[r2SCAN] HfMoSi (space group Pnma, no. 62): crystallographic density Dx = 10.19 g/cm³, E_compound − E_competing phases = -64 meV per atom, energy of cohesion = 6.32 eV atom⁻¹, DOS(EF) = 0.38 per eV per atom
[r2SCAN+rVV10] NaHgI3 (space group C2/c, no. 15): compression modulus = 15 GPa
[r2SCAN] Ni3Cu (space group I4/mmm, no. 139): compression modulus = 205 GPa
[PBEsol] Ti8C3N2 (space group C2/m, no. 12): total magnetic moment per atom = 0.00 Bohr magnetons per atom
[r2SCAN] CoSn2 (space group I4/mcm, no. 140), (211) face: specific surface energy = 0.78 J/m²
[HSE06, as a correction to r2SCAN+rVV10] Zn2GeS4 (space group I-42m), (101) surface: ionisation potential at the HSE06 level = 7.11 eV, HSE06 electron affinity of the most stable surface = 3.34 eV
[r2SCAN] Be2SnSiAs4 (space group I-4, no. 82): crystallographic density Dx = 4.68 g/cm³, E_compound − E_competing phases = 14 meV per atom, energy of cohesion = 3.62 eV atom⁻¹
[r2SCAN] W2FeB2 (space group P4/mbm, no. 127): total magnetic moment per atom = 0.00 Bohr magnetons per atom
[r2SCAN+rVV10] Pb3SnTe4 (space group P4/mmm, no. 123): crystallographic density Dx = 7.69 g/cm³, E_compound − E_competing phases = 4 meV per atom, energy of cohesion = 3.26 eV atom⁻¹
[r2SCAN] Lu16Bi15MoO48 (space group R3, no. 146): V/N = 14.9 Å3/atom
[r2SCAN+U] La15Cu16AlO48 (space group R3, no. 146): enthalpy of formation = -2.22 eV atom⁻¹
[r2SCAN] Y27AlB53 (space group P-6m2, no. 187), no spin: V/N = 12.3 Å3/atom
[PBEsol] PdAg6 (space group R-3m, no. 166): enthalpy of formation = 0.01 eV atom⁻¹
[r2SCAN] Ba2InRuO6 (space group P-3m1): enthalpy of formation = -2.19 eV atom⁻¹
[HSEsol] BaMg15Cd8Te8Se16 (space group P1): total magnetic moment per atom = 0.00 Bohr magnetons per atom
[r2SCAN] Lu7HfNb8C16 (space group P-1, no. 2): crystallographic density Dx = 9.77 g/cm³, E_compound − E_competing phases = -5 meV per atom, energy of cohesion = 7.27 eV atom⁻¹, DOS(EF) = 0.16 per eV per atom